{"compound": "Co2NiPtSi4", "space_group": "Pm", "system": "(001) plane strained biaxially by -1.5%", "method": "PET-OMat-S (machine-learned potential)", "E_strained − E_unstrained [meV atom⁻¹]": 5.351, "⟨σ_∥⟩ (tension positive) [GPa]": -4.635}
{"compound": "AsCCsY2", "space_group": "P4mm", "system": "(001) plane strained biaxially by +0.5%", "method": "DFT (PBE)", "E_strained − E_unstrained [meV atom⁻¹]": 0.348, "⟨σ_∥⟩ (tension positive) [GPa]": 0.468}
{"compound": "HfZr2N3", "space_group": "C2/m", "system": "-3% uniaxial strain along [001]", "method": "SevenNet-0 (machine-learned potential)", "E_strained − E_unstrained [meV atom⁻¹]": 8.128, "longitudinal stress in uniaxial tension (+) or compression (−) [GPa]": -7.161}
{"compound": "ordered Mg0.5Zn0.5O", "space_group": "Cm", "system": "under uniaxial strain of -1% in the [100] direction", "method": "PET-OMat-S (machine-learned potential)", "E_strained − E_unstrained [meV atom⁻¹]": 0.455, "longitudinal stress in uniaxial tension (+) or compression (−) [GPa]": -1.173}
{"compound": "Ge13Sn", "space_group": "Cm", "system": "-3% (010) biaxial strain, out-of-plane dimension fixed", "method": "DFT-LDA", "E_strained − E_unstrained [meV atom⁻¹]": 24.28, "⟨σ_∥⟩ (tension positive) [GPa]": -6.139}
{"compound": "ordered Cd0.8Zn0.2Te", "space_group": "Imm2", "system": "(001) plane strained biaxially by -3%", "method": "r2SCAN meta-GGA", "E_strained − E_unstrained [meV atom⁻¹]": 9.406, "⟨σ_∥⟩ (tension positive) [GPa]": -1.462}
{"compound": "ordered In0.5Ga0.5N", "space_group": "Cm", "system": "(010) plane strained biaxially by -1.2%", "method": "GFN1-xTB (tight binding)", "E_strained − E_unstrained [meV atom⁻¹]": 2.203, "⟨σ_∥⟩ (tension positive) [GPa]": -1.972}
{"compound": "BWO", "space_group": "Aea2", "system": "under uniaxial strain of +1.6% in the [001] direction, other dimensions fixed", "method": "SevenNet-0 (machine-learned potential)", "E_strained − E_unstrained [meV atom⁻¹]": 1.412, "longitudinal stress in uniaxial tension (+) or compression (−) [GPa]": 1.897}
{"compound": "AgAuCuSn", "space_group": "P3m1", "system": "(0001) plane strained biaxially by -3%", "method": "PET-OMAD-S (machine-learned potential)", "E_strained − E_unstrained [meV atom⁻¹]": 13.42, "⟨σ_∥⟩ (tension positive) [GPa]": -3.615}
{"compound": "ordered SnS0.5Se0.5", "space_group": "Pmm2", "system": "under uniaxial strain of -1% in the [010] direction", "method": "DFT (PBEsol)", "E_strained − E_unstrained [meV atom⁻¹]": 1.189, "longitudinal stress in uniaxial tension (+) or compression (−) [GPa]": -1.496}
{"compound": "InScO3", "space_group": "P3m1", "system": "+2.4% biaxial strain in the (11-20) plane", "method": "r2SCAN meta-GGA", "E_strained − E_unstrained [meV atom⁻¹]": 7.995, "⟨σ_∥⟩ (tension positive) [GPa]": 4.712}
{"compound": "delafossite CuO2Rh", "system": "under uniaxial strain of +0.8% in the [1-100] direction", "method": "DFT (PBEsol)", "E_strained − E_unstrained [meV atom⁻¹]": 0.271, "longitudinal stress in uniaxial tension (+) or compression (−) [GPa]": 1.162}